| compound | case | functional | remark | isotropic hyperfine interaction constant of the ¹⁷O nucleus [MHz] | smallest-magnitude principal value of the ¹⁷O hyperfine tensor [MHz] | ¹⁷O hyperfine coupling Ayy (intermediate-magnitude principal value) [MHz] | largest-magnitude principal value of the ¹⁷O hyperfine tensor [MHz] |
|---|---|---|---|---|---|---|---|
| amorphous InGaZnO4 with a low mass density of 4.75 g cm⁻³ | O atom (neighbours Zn at 1.85 Å (which has 3 O), Zn at 1.91 Å (4 O), In at 2.17 Å (5 O); 2.7 Å from the defect) with the most spin in its sphere at interstitial H (charge 0; as H on metal; nearest metals Zn at 1.7 Å, Ga at 2.0 Å, Zn at 3.3 Å, Zn at 3.7 Å and In at 3.7 Å) | HSE06 on r2SCAN geometries | a learned potential made the glass; the structure isn't a minimum in HSE06; this form is never the stable one in HSE06 | -27.0 | 21.0 | 22.0 | -123 |